DFT results

HfSSe in No. 156 was studied in vdW-DF2, where its calculated band gap E_g equals 0.60 eV.